Relaxed structures from a DFT study of HCOOH adsorbed on hydroxylated β-Ga2O3(010), with 5.8 terminal OH and 5.8 bridging OH per nm²

They can include metastable forms and reference structures, such as a clean host or a free molecule. Learned potentials proposed many of the starting structures, and made any amorphous part.

A slab (CGa48H34O90), relaxed in r2SCAN+rVV10 with the first 64 atoms held:
173
Lattice="11.595 0 0 -2.9132 11.8541 0 0 0 29" pbc="T T F"
H 0.086 2.013 5
H 5.877 2.017 5.003
H 3.481 5.823 5.08
H 9.279 5.826 5.08
H 0.776 6.104 5.14
H 6.575 6.106 5.142
H 3.143 9.469 5.338
H 8.938 9.467 5.337
O 2.661 6.245 5.365
O 8.458 6.245 5.366
O -0.102 5.953 5.536
O 5.697 5.956 5.538
O 2.764 10.25 5.752
O 8.56 10.249 5.751
O -0.211 1.915 5.909
O 5.583 1.913 5.912
H -0.789 7.461 6.334
H 5.008 7.463 6.335
H 4.661 0.448 6.402
H 10.461 0.448 6.402
H -1.98 11.414 6.382
H 3.818 11.414 6.382
H 4.384 3.201 6.571
H 10.173 3.206 6.567
Ga 0.117 4.928 7.009
Ga 5.914 4.929 7.009
Ga 2.827 6.977 6.999
Ga 8.624 6.977 7
O 1.466 0.061 7.066
O 7.263 0.061 7.067
O -1.32 7.886 7.054
O 4.476 7.888 7.054
O 1.3 11.826 7.138
O 7.098 11.827 7.137
O 1.547 3.789 7.156
O 7.344 3.789 7.156
O 4.306 3.982 7.152
O 10.102 3.982 7.155
O 1.374 8.075 7.207
O 7.172 8.075 7.207
Ga 1.709 9.922 7.244
Ga 7.506 9.922 7.244
Ga 1.116 1.959 7.26
Ga 6.912 1.959 7.261
Ga 2.921 4.041 8.534
Ga 8.717 4.042 8.535
Ga 4.236 1.048 8.644
Ga 10.034 1.049 8.644
O 2.686 2.036 8.598
O 8.483 2.036 8.598
O 0.06 5.902 8.586
O 5.857 5.903 8.587
O 2.857 5.961 8.554
O 8.654 5.961 8.554
Ga -0.029 7.827 8.558
Ga 5.768 7.827 8.558
O 0.17 9.835 8.603
O 5.967 9.835 8.604
Ga -1.381 10.825 8.586
Ga 4.416 10.825 8.587
O 2.834 9.941 8.747
O 8.632 9.941 8.747
O 0.025 1.931 8.768
O 5.823 1.93 8.769
O -1.295 7.883 10.038
O 4.507 7.875 10.042
O 7.336 3.848 10.135
O 1.544 3.851 10.136
O 4.143 3.984 10.067
O 9.943 3.978 10.053
Ga -0.035 4.831 10.064
Ga 5.758 4.84 10.075
Ga 2.898 7.003 10.068
Ga 8.696 7.002 10.072
O 1.331 8.014 10.133
O 7.127 8.009 10.138
O 4.278 0.049 10.187
O 10.071 0.048 10.188
Ga 1.332 1.876 10.214
Ga 7.124 1.873 10.223
Ga 1.551 9.993 10.21
Ga 7.346 9.991 10.211
O -1.4 11.818 10.153
O 4.396 11.819 10.158
Ga 8.772 4.045 11.569
Ga 2.985 4.05 11.602
O 0.039 5.904 11.559
O 5.834 5.888 11.588
O 2.803 5.968 11.59
O 8.601 5.958 11.588
Ga -0.121 7.819 11.556
Ga 5.679 7.809 11.564
O 0.09 9.798 11.639
O 5.892 9.796 11.646
Ga 4.354 1.07 11.726
Ga 10.153 1.066 11.73
O 0.171 1.928 11.729
O 5.965 1.941 11.749
O 2.777 2.065 11.654
O 8.573 2.065 11.669
O 2.719 9.932 11.734
O 8.509 9.929 11.739
Ga -1.478 10.808 11.702
Ga 4.326 10.812 11.711
O 10.067 4.037 13.023
O -1.411 7.817 13.015
O 4.394 7.853 13.018
O 4.219 4.055 13.092
Ga 0.064 4.9 13.08
Ga 5.837 4.877 13.115
Ga 8.589 6.941 13.138
Ga 2.809 6.982 13.114
O 1.254 7.974 13.144
O 4.285 0.015 13.228
O 10.061 0.02 13.243
Ga 1.426 1.889 13.233
O 1.611 3.913 13.187
O 7.416 3.913 13.195
O 7.047 7.942 13.16
Ga 7.247 9.949 13.226
Ga 1.454 9.957 13.22
O -1.443 11.822 13.248
Ga 7.21 1.901 13.266
O 4.364 11.829 13.263
Ga 8.989 3.993 14.55
Ga 5.502 7.848 14.534
Ga -0.317 7.882 14.52
O 0.004 1.979 14.591
O 2.812 2.104 14.576
O 8.595 2.161 14.638
O 0.155 5.978 14.616
O 5.914 5.966 14.621
O 0.037 9.714 14.58
O 5.847 9.689 14.587
O 5.837 1.955 14.661
Ga 3.104 3.981 14.658
O 8.684 5.893 14.687
O 2.791 5.966 14.701
O 2.745 9.893 14.741
O 8.547 9.883 14.736
Ga 4.237 0.998 14.794
Ga 10.009 1.007 14.81
Ga -1.41 10.822 14.806
Ga 4.4 10.797 14.805
H -0.102 2.843 15.019
H 1.074 5.893 14.957
H 5.735 2.753 15.217
H 5.448 5.463 15.335
H 9.203 6.422 15.368
H 3.352 6.491 15.365
H 2.211 10.314 15.459
H 8.007 10.299 15.45
O 4.577 4.05 15.861
O 10.205 4.011 16.011
H -0.956 4.879 15.983
O -1.356 7.528 16.016
O 4.411 7.528 16.012
O 1.608 3.98 16.15
O 1.517 11.833 16.276
O 7.346 11.826 16.267
H -1.776 8.301 16.404
H 4.029 8.314 16.414
O 4.589 11.527 16.436
O -1.282 11.601 16.424
H 0.762 0.041 16.731
H 6.705 0.136 16.721
H 0.641 11.672 16.667
H 6.477 11.679 16.682
H 4.35 4.155 16.788
C 1.416 3.086 16.988
H -0.492 3.33 16.984
H 2.225 2.442 17.35
O 0.269 2.827 17.504

A slab (CGa48H34O90), relaxed in r2SCAN+rVV10 with the first 64 atoms held:
173
Lattice="11.595 0 0 -2.9132 11.8541 0 0 0 29" pbc="T T F"
H 0.086 2.013 5
H 5.877 2.017 5.003
H 3.481 5.823 5.08
H 9.279 5.826 5.08
H 0.776 6.104 5.14
H 6.575 6.106 5.142
H 3.143 9.469 5.338
H 8.938 9.467 5.337
O 2.661 6.245 5.365
O 8.458 6.245 5.366
O -0.102 5.953 5.536
O 5.697 5.956 5.538
O 2.764 10.25 5.752
O 8.56 10.249 5.751
O -0.211 1.915 5.909
O 5.583 1.913 5.912
H -0.789 7.461 6.334
H 5.008 7.463 6.335
H 4.661 0.448 6.402
H 10.461 0.448 6.402
H -1.98 11.414 6.382
H 3.818 11.414 6.382
H 4.384 3.201 6.571
H 10.173 3.206 6.567
Ga 0.117 4.928 7.009
Ga 5.914 4.929 7.009
Ga 2.827 6.977 6.999
Ga 8.624 6.977 7
O 1.466 0.061 7.066
O 7.263 0.061 7.067
O -1.32 7.886 7.054
O 4.476 7.888 7.054
O 1.3 11.826 7.138
O 7.098 11.827 7.137
O 1.547 3.789 7.156
O 7.344 3.789 7.156
O 4.306 3.982 7.152
O 10.102 3.982 7.155
O 1.374 8.075 7.207
O 7.172 8.075 7.207
Ga 1.709 9.922 7.244
Ga 7.506 9.922 7.244
Ga 1.116 1.959 7.26
Ga 6.912 1.959 7.261
Ga 2.921 4.041 8.534
Ga 8.717 4.042 8.535
Ga 4.236 1.048 8.644
Ga 10.034 1.049 8.644
O 2.686 2.036 8.598
O 8.483 2.036 8.598
O 0.06 5.902 8.586
O 5.857 5.903 8.587
O 2.857 5.961 8.554
O 8.654 5.961 8.554
Ga -0.029 7.827 8.558
Ga 5.768 7.827 8.558
O 0.17 9.835 8.603
O 5.967 9.835 8.604
Ga -1.381 10.825 8.586
Ga 4.416 10.825 8.587
O 2.834 9.941 8.747
O 8.632 9.941 8.747
O 0.025 1.931 8.768
O 5.823 1.93 8.769
O -1.286 7.879 10.042
O 4.505 7.879 10.04
O 1.538 3.852 10.136
O 7.341 3.851 10.133
O 4.145 3.98 10.058
O 9.941 3.986 10.069
Ga -0.041 4.842 10.078
Ga 5.763 4.835 10.069
Ga 2.901 6.999 10.075
Ga 8.699 7.007 10.063
O 1.332 8.009 10.14
O 7.128 8.01 10.129
O 4.271 0.048 10.188
O 10.077 0.048 10.185
Ga 1.325 1.876 10.221
Ga 7.13 1.877 10.213
Ga 1.549 9.991 10.21
Ga 7.346 9.991 10.209
O -1.401 11.82 10.156
O 4.395 11.818 10.152
O 8.575 2.063 11.647
Ga 2.973 4.048 11.573
Ga 8.779 4.055 11.604
O 0.037 5.891 11.593
O 5.826 5.89 11.574
O 2.804 5.959 11.596
O 8.605 5.974 11.583
Ga -0.113 7.812 11.565
Ga 5.683 7.809 11.558
O 0.098 9.801 11.649
O 5.893 9.795 11.629
Ga 4.349 1.071 11.724
Ga 10.15 1.067 11.725
O 0.164 1.943 11.746
O 5.963 1.935 11.732
O 2.771 2.071 11.664
O 2.708 9.933 11.739
O 8.519 9.927 11.73
Ga -1.474 10.811 11.707
Ga 4.324 10.797 11.694
O 4.384 7.841 13.005
O -1.395 7.857 13.02
O 4.253 4.026 13.055
O 10.007 4.065 13.101
Ga 0.026 4.889 13.126
Ga 5.851 4.873 13.099
Ga 2.8 6.953 13.142
Ga 8.611 6.99 13.103
O 7.056 7.975 13.134
O 4.281 0.04 13.249
O 10.089 0.013 13.228
Ga 7.229 1.88 13.219
O 1.602 3.92 13.203
O 7.417 3.915 13.167
O 1.252 7.947 13.167
Ga 1.45 9.963 13.225
Ga 7.255 9.955 13.217
O 4.367 11.812 13.235
Ga 1.402 1.896 13.262
O -1.433 11.827 13.256
Ga 3.137 4.007 14.548
Ga -0.288 7.859 14.535
Ga 5.472 7.88 14.518
O 5.836 2.011 14.598
O 2.789 2.148 14.61
O 8.602 2.097 14.566
O 0.116 5.971 14.642
O 5.955 5.983 14.602
O 0.058 9.703 14.595
O 5.844 9.712 14.571
O 0.028 1.965 14.658
Ga 8.868 3.974 14.656
O 2.916 5.905 14.682
O 8.585 5.984 14.699
O 2.75 9.897 14.732
O 8.551 9.892 14.741
Ga 10.028 0.997 14.795
Ga 4.246 1.05 14.8
Ga -1.394 10.808 14.805
Ga 4.399 10.822 14.796
H 6.903 5.949 14.867
H -0.111 2.788 15.169
H 6.183 2.515 15.353
H -0.354 5.489 15.364
H 3.443 6.412 15.377
H 9.158 6.511 15.353
H 2.217 10.287 15.459
H 8.012 10.317 15.454
O 10.333 4.062 15.864
O -1.395 7.546 16.007
O 4.438 7.554 16.013
O 7.29 3.914 16.063
O 4.46 0.083 16.31
O 3.97 3.934 16.267
O 7.326 11.825 16.27
H -1.801 8.338 16.373
H 4.017 8.335 16.384
O -1.219 11.547 16.435
O 4.533 11.557 16.43
H 6.591 0.028 16.741
H 0.874 0.115 16.72
H 6.453 11.677 16.674
H 0.663 11.752 16.68
H 3.639 3.18 16.766
H 10.122 3.912 16.789
H 4.986 4.408 16.874
C 7.008 4.652 17.036
O 5.851 4.83 17.504
H 7.81 5.207 17.545

A slab (CGa48H34O90), relaxed in r2SCAN+rVV10 with the first 64 atoms held:
173
Lattice="11.595 0 0 -2.9132 11.8541 0 0 0 29" pbc="T T F"
H 0.086 2.013 5
H 5.877 2.017 5.003
H 3.481 5.823 5.08
H 9.279 5.826 5.08
H 0.776 6.104 5.14
H 6.575 6.106 5.142
H 3.143 9.469 5.338
H 8.938 9.467 5.337
O 2.661 6.245 5.365
O 8.458 6.245 5.366
O -0.102 5.953 5.536
O 5.697 5.956 5.538
O 2.764 10.25 5.752
O 8.56 10.249 5.751
O -0.211 1.915 5.909
O 5.583 1.913 5.912
H -0.789 7.461 6.334
H 5.008 7.463 6.335
H 4.661 0.448 6.402
H 10.461 0.448 6.402
H -1.98 11.414 6.382
H 3.818 11.414 6.382
H 4.384 3.201 6.571
H 10.173 3.206 6.567
Ga 0.117 4.928 7.009
Ga 5.914 4.929 7.009
Ga 2.827 6.977 6.999
Ga 8.624 6.977 7
O 1.466 0.061 7.066
O 7.263 0.061 7.067
O -1.32 7.886 7.054
O 4.476 7.888 7.054
O 1.3 11.826 7.138
O 7.098 11.827 7.137
O 1.547 3.789 7.156
O 7.344 3.789 7.156
O 4.306 3.982 7.152
O 10.102 3.982 7.155
O 1.374 8.075 7.207
O 7.172 8.075 7.207
Ga 1.709 9.922 7.244
Ga 7.506 9.922 7.244
Ga 1.116 1.959 7.26
Ga 6.912 1.959 7.261
Ga 2.921 4.041 8.534
Ga 8.717 4.042 8.535
Ga 4.236 1.048 8.644
Ga 10.034 1.049 8.644
O 2.686 2.036 8.598
O 8.483 2.036 8.598
O 0.06 5.902 8.586
O 5.857 5.903 8.587
O 2.857 5.961 8.554
O 8.654 5.961 8.554
Ga -0.029 7.827 8.558
Ga 5.768 7.827 8.558
O 0.17 9.835 8.603
O 5.967 9.835 8.604
Ga -1.381 10.825 8.586
Ga 4.416 10.825 8.587
O 2.834 9.941 8.747
O 8.632 9.941 8.747
O 0.025 1.931 8.768
O 5.823 1.93 8.769
O 4.152 3.976 10.045
O 9.948 3.983 10.047
O 4.507 7.881 10.038
O 7.34 3.85 10.132
O 1.541 3.85 10.128
Ga -0.034 4.844 10.074
Ga 5.762 4.838 10.07
Ga 2.896 7.01 10.068
Ga 8.7 7.002 10.073
O -1.288 7.878 10.054
O 1.328 8.014 10.143
O 7.132 8.014 10.14
O 4.271 0.047 10.186
O 10.075 0.045 10.188
Ga 1.326 1.871 10.218
Ga 7.128 1.867 10.217
Ga 1.545 9.989 10.211
Ga 7.352 9.99 10.215
O -1.406 11.815 10.157
O 4.399 11.812 10.157
Ga 2.98 4.046 11.555
Ga 8.779 4.043 11.557
O 0.048 5.902 11.58
O 5.855 5.903 11.571
O 2.817 5.959 11.58
O 8.623 5.965 11.596
Ga -0.133 7.821 11.599
Ga 5.679 7.817 11.56
O 0.09 9.802 11.643
Ga 4.347 1.072 11.724
Ga 10.147 1.062 11.731
O 0.162 1.932 11.735
O 5.965 1.924 11.733
O 2.77 2.067 11.654
O 8.57 2.058 11.656
O 5.893 9.797 11.65
O 2.705 9.945 11.744
Ga -1.477 10.814 11.714
Ga 4.321 10.808 11.71
O 8.511 9.928 11.755
O 4.291 4.01 12.996
O 10.077 3.993 13.001
O 4.385 7.842 13.001
Ga 0.062 4.896 13.1
Ga 5.875 4.905 13.097
Ga 2.802 6.951 13.126
Ga 8.632 6.972 13.135
O -1.364 7.829 13.094
O 4.26 0.046 13.245
Ga 1.4 1.911 13.247
Ga 7.191 1.892 13.248
O 1.622 3.913 13.163
O 7.418 3.901 13.166
O 1.258 7.945 13.17
O 7.059 7.943 13.176
Ga 7.239 9.946 13.236
Ga 1.439 9.973 13.224
O 10.069 0.022 13.252
O -1.458 11.848 13.252
O 4.368 11.829 13.255
Ga 3.203 3.992 14.505
Ga 8.98 3.972 14.502
Ga 5.468 7.851 14.529
O 0.025 9.742 14.537
O 0.007 1.978 14.638
O 5.81 1.966 14.639
O 8.563 2.147 14.631
O 2.771 2.167 14.63
O 0.015 5.913 14.647
O 5.882 5.961 14.629
Ga -0.165 7.858 14.63
O 5.834 9.692 14.585
O 2.832 5.866 14.651
O 8.605 5.854 14.651
O 2.749 9.919 14.728
Ga 4.2 1.025 14.816
Ga 9.999 1.023 14.809
O 8.532 9.906 14.788
Ga -1.403 10.835 14.8
Ga 4.399 10.816 14.808
H -0.044 2.75 15.227
H 5.747 2.751 15.214
H 5.407 5.467 15.342
H 9.102 6.341 15.349
H 3.346 6.397 15.338
H -0.424 5.397 15.364
H 2.208 10.309 15.455
H 7.994 10.385 15.474
H 9.329 8.458 15.791
O 4.525 4.047 15.864
O 10.255 4.043 15.906
O -1.626 7.74 15.949
O 4.328 7.553 15.971
H 3.728 8.294 16.121
O 1.199 7.858 16.189
O 4.427 0.006 16.29
O 7.322 11.843 16.274
O -1.236 11.574 16.43
O 4.572 11.564 16.433
H 0.849 0.112 16.732
H 6.665 0.135 16.714
H 0.636 11.712 16.686
H 6.448 11.684 16.674
H 9.935 3.87 16.795
H 4.223 3.993 16.774
H -0.985 7.851 17.081
C 0.927 7.913 17.403
O -0.238 7.894 17.919
H 1.756 7.978 18.12

A slab (CGa48H34O90), relaxed in r2SCAN+rVV10 with the first 64 atoms held:
173
Lattice="11.595 0 0 -2.9132 11.8541 0 0 0 29" pbc="T T F"
H 0.086 2.013 5
H 5.877 2.017 5.003
H 3.481 5.823 5.08
H 9.279 5.826 5.08
H 0.776 6.104 5.14
H 6.575 6.106 5.142
H 3.143 9.469 5.338
H 8.938 9.467 5.337
O 2.661 6.245 5.365
O 8.458 6.245 5.366
O -0.102 5.953 5.536
O 5.697 5.956 5.538
O 2.764 10.25 5.752
O 8.56 10.249 5.751
O -0.211 1.915 5.909
O 5.583 1.913 5.912
H -0.789 7.461 6.334
H 5.008 7.463 6.335
H 4.661 0.448 6.402
H 10.461 0.448 6.402
H -1.98 11.414 6.382
H 3.818 11.414 6.382
H 4.384 3.201 6.571
H 10.173 3.206 6.567
Ga 0.117 4.928 7.009
Ga 5.914 4.929 7.009
Ga 2.827 6.977 6.999
Ga 8.624 6.977 7
O 1.466 0.061 7.066
O 7.263 0.061 7.067
O -1.32 7.886 7.054
O 4.476 7.888 7.054
O 1.3 11.826 7.138
O 7.098 11.827 7.137
O 1.547 3.789 7.156
O 7.344 3.789 7.156
O 4.306 3.982 7.152
O 10.102 3.982 7.155
O 1.374 8.075 7.207
O 7.172 8.075 7.207
Ga 1.709 9.922 7.244
Ga 7.506 9.922 7.244
Ga 1.116 1.959 7.26
Ga 6.912 1.959 7.261
Ga 2.921 4.041 8.534
Ga 8.717 4.042 8.535
Ga 4.236 1.048 8.644
Ga 10.034 1.049 8.644
O 2.686 2.036 8.598
O 8.483 2.036 8.598
O 0.06 5.902 8.586
O 5.857 5.903 8.587
O 2.857 5.961 8.554
O 8.654 5.961 8.554
Ga -0.029 7.827 8.558
Ga 5.768 7.827 8.558
O 0.17 9.835 8.603
O 5.967 9.835 8.604
Ga -1.381 10.825 8.586
Ga 4.416 10.825 8.587
O 2.834 9.941 8.747
O 8.632 9.941 8.747
O 0.025 1.931 8.768
O 5.823 1.93 8.769
O -1.289 7.877 10.039
O 4.505 7.881 10.043
O 1.539 3.849 10.137
O 7.342 3.851 10.133
O 4.149 3.976 10.053
O 9.94 3.986 10.069
Ga -0.041 4.843 10.078
Ga 5.766 4.835 10.068
Ga 2.9 7.004 10.067
Ga 8.698 7.001 10.07
O 1.33 8.009 10.138
O 7.129 8.011 10.137
O 4.394 11.82 10.149
O 4.274 0.049 10.187
O 10.076 0.046 10.186
Ga 1.322 1.874 10.224
Ga 7.131 1.88 10.215
Ga 1.546 9.991 10.209
Ga 7.351 9.99 10.213
O -1.402 11.82 10.157
O 8.576 2.056 11.645
Ga 2.978 4.042 11.564
Ga 8.787 4.053 11.613
O 0.038 5.89 11.591
O 5.828 5.892 11.575
O 2.812 5.955 11.582
O 8.605 5.975 11.593
Ga -0.123 7.815 11.565
Ga 5.681 7.811 11.563
O 0.095 9.808 11.637
O 5.891 9.793 11.643
Ga 4.351 1.068 11.724
Ga 10.153 1.065 11.727
O 5.962 1.935 11.74
O 2.772 2.067 11.67
O 2.711 9.928 11.736
O 8.513 9.94 11.742
Ga -1.475 10.818 11.714
Ga 4.323 10.8 11.687
O 0.168 1.938 11.752
O 4.269 4.006 13.04
O 4.399 7.82 13.031
O -1.402 7.881 13.013
O 10.017 4.029 13.1
Ga 0.02 4.879 13.12
Ga 5.873 4.859 13.084
Ga 2.791 6.968 13.108
Ga 8.611 6.991 13.12
O 1.248 7.957 13.145
O 4.266 0.034 13.241
O 10.082 0.02 13.239
Ga 7.238 1.892 13.219
O 1.609 3.914 13.2
O 7.425 3.901 13.153
O 7.046 7.975 13.157
Ga 1.441 9.961 13.216
Ga 7.244 9.961 13.23
O 4.381 11.812 13.226
Ga 1.413 1.903 13.273
O -1.428 11.838 13.266
Ga 3.149 4.027 14.521
Ga 5.516 7.845 14.529
Ga -0.292 7.859 14.531
O 8.596 2.119 14.594
O 2.833 2.187 14.647
O 5.894 5.935 14.594
O 0.119 5.975 14.615
O 0.052 9.706 14.576
O 5.826 9.695 14.618
O 5.878 1.946 14.678
O 0.057 1.952 14.679
Ga 8.881 4.017 14.688
O 2.858 5.923 14.656
O 8.677 5.989 14.668
O 2.745 9.871 14.737
O 8.537 9.902 14.742
Ga 4.242 1.028 14.807
Ga 10.032 1.024 14.796
Ga -1.4 10.801 14.806
Ga 4.378 10.809 14.777
H -0.082 2.772 15.205
H -0.345 5.476 15.332
H 6.493 5.554 15.268
H 3.402 6.463 15.309
H 6.419 1.611 15.419
H 9.191 6.5 15.358
H 2.192 10.298 15.437
H 8.005 10.312 15.465
O 10.405 4.033 15.847
O 4.462 7.458 16.032
O 7.415 4.196 16.077
O -1.312 7.565 16.052
O 4.066 4.219 16.251
O 1.53 11.815 16.257
O 4.392 11.809 16.294
O 7.284 11.84 16.27
H 4.294 5.149 16.412
O -1.212 11.524 16.441
H 4.049 8.218 16.452
H -1.654 8.354 16.481
H 0.918 0.158 16.72
H 4.872 3.685 16.678
H 0.651 11.686 16.661
H 6.412 11.715 16.676
H 3.533 11.759 16.741
H 10.202 4.097 16.784
C 7.122 3.313 16.95
H 7.948 2.689 17.331
O 5.983 3.096 17.39

A slab (Ga48H32O88), relaxed in r2SCAN+rVV10 with the first 64 atoms held:
168
Lattice="11.595 0 0 -2.9132 11.8541 0 0 0 29" pbc="T T F"
H 0.086 2.013 5
H 5.877 2.017 5.003
H 3.481 5.823 5.08
H 9.279 5.826 5.08
H 0.776 6.104 5.14
H 6.575 6.106 5.142
H 3.143 9.469 5.338
H 8.938 9.467 5.337
O 2.661 6.245 5.365
O 8.458 6.245 5.366
O -0.102 5.953 5.536
O 5.697 5.956 5.538
O 2.764 10.25 5.752
O 8.56 10.249 5.751
O -0.211 1.915 5.909
O 5.583 1.913 5.912
H -0.789 7.461 6.334
H 5.008 7.463 6.335
H 4.661 0.448 6.402
H 10.461 0.448 6.402
H -1.98 11.414 6.382
H 3.818 11.414 6.382
H 4.384 3.201 6.571
H 10.173 3.206 6.567
Ga 0.117 4.928 7.009
Ga 5.914 4.929 7.009
Ga 2.827 6.977 6.999
Ga 8.624 6.977 7
O 1.466 0.061 7.066
O 7.263 0.061 7.067
O -1.32 7.886 7.054
O 4.476 7.888 7.054
O 1.3 11.826 7.138
O 7.098 11.827 7.137
O 1.547 3.789 7.156
O 7.344 3.789 7.156
O 4.306 3.982 7.152
O 10.102 3.982 7.155
O 1.374 8.075 7.207
O 7.172 8.075 7.207
Ga 1.709 9.922 7.244
Ga 7.506 9.922 7.244
Ga 1.116 1.959 7.26
Ga 6.912 1.959 7.261
Ga 2.921 4.041 8.534
Ga 8.717 4.042 8.535
Ga 4.236 1.048 8.644
Ga 10.034 1.049 8.644
O 2.686 2.036 8.598
O 8.483 2.036 8.598
O 0.06 5.902 8.586
O 5.857 5.903 8.587
O 2.857 5.961 8.554
O 8.654 5.961 8.554
Ga -0.029 7.827 8.558
Ga 5.768 7.827 8.558
O 0.17 9.835 8.603
O 5.967 9.835 8.604
Ga -1.381 10.825 8.586
Ga 4.416 10.825 8.587
O 2.834 9.941 8.747
O 8.632 9.941 8.747
O 0.025 1.931 8.768
O 5.823 1.93 8.769
O 9.946 3.981 10.049
O -1.289 7.886 10.039
O 4.509 7.874 10.044
O 1.542 3.849 10.136
O 7.337 3.85 10.132
O 4.146 3.984 10.06
Ga -0.032 4.836 10.069
Ga 5.758 4.845 10.079
Ga 2.9 6.998 10.073
Ga 8.7 7.01 10.063
O 1.333 8.013 10.136
O 7.129 8.011 10.138
O 4.279 0.048 10.19
O 10.07 0.049 10.188
Ga 1.333 1.873 10.219
Ga 7.122 1.872 10.216
Ga 1.55 9.992 10.212
Ga 7.345 9.992 10.214
O -1.402 11.816 10.154
O 4.394 11.818 10.154
O 2.777 2.06 11.647
Ga 2.986 4.043 11.591
Ga 8.775 4.053 11.557
O 0.046 5.902 11.57
O 5.841 5.889 11.593
O 2.812 5.96 11.592
O 8.609 5.967 11.581
Ga -0.114 7.818 11.56
Ga 5.68 7.809 11.567
O 0.094 9.802 11.646
O 5.892 9.795 11.642
Ga 4.348 1.058 11.739
Ga 10.154 1.067 11.73
O 0.172 1.927 11.743
O 5.959 1.938 11.743
O 8.574 2.066 11.659
O 2.709 9.932 11.743
O 8.504 9.94 11.744
Ga -1.478 10.808 11.705
Ga 4.323 10.8 11.698
O 10.081 4.036 13.004
O -1.412 7.843 13.011
O 4.395 7.835 13.019
O 4.266 4.01 13.057
Ga 0.092 4.894 13.091
Ga 5.85 4.869 13.123
Ga 2.798 6.961 13.132
Ga 8.597 6.976 13.108
Ga 1.424 1.888 13.249
Ga 7.215 1.89 13.226
O 1.633 3.909 13.187
O 7.439 3.922 13.171
O 1.241 7.947 13.152
O 7.055 7.972 13.165
Ga 1.443 9.963 13.231
Ga 7.247 9.969 13.238
O 4.38 11.823 13.236
O 4.287 0.036 13.266
O 10.067 0.04 13.253
O -1.437 11.817 13.252
Ga 9.004 3.983 14.506
Ga -0.304 7.85 14.524
Ga 5.478 7.867 14.536
O 0.022 1.96 14.643
O 5.861 2.011 14.65
O 2.793 2.122 14.57
O 8.569 2.158 14.633
Ga 3.188 3.986 14.61
O 0.099 5.96 14.616
O 5.956 5.955 14.644
O 0.042 9.687 14.591
O 5.832 9.71 14.586
O 2.887 5.921 14.66
O 8.579 5.912 14.695
O 2.746 9.876 14.739
Ga 10.007 1.026 14.822
Ga 4.241 1.06 14.836
O 8.54 9.917 14.757
Ga -1.392 10.816 14.811
Ga 4.381 10.815 14.79
H 6.891 5.902 14.941
H 0.017 2.714 15.256
H -0.354 5.472 15.344
H 3.403 6.428 15.352
H 9.155 6.447 15.352
H 2.206 10.311 15.444
H 6.35 2 15.485
H 8.005 10.342 15.472
O 10.289 4.069 15.873
O -1.442 7.509 15.968
O 4.452 7.542 16.039
O 3.983 3.868 16.231
H -1.863 8.288 16.343
O 1.583 11.839 16.27
O 7.288 11.845 16.285
H 4.021 8.324 16.397
O -1.181 11.54 16.44
O 4.466 11.693 16.362
H 4.365 4.703 16.519
H 0.956 0.174 16.735
H 0.716 11.71 16.696
H 6.42 11.707 16.698
H 3.579 11.787 16.739
H 9.978 4.074 16.782
